HISS predicts that Al on Hf's site next to interstitial H in monoclinic HfO2 [P21/c] (net spin 1 μB at charge -1 and 0 μB at charge -2, in a metastable form at charge -1) (remark: one charge is never the lowest (negative U); it has rearranged away from the named sites; this method missed its lab check) has a transition level above valence band (-1/-2) of 3.36 eV and a transition level below conduction band (-1/-2) of 3.22 eV.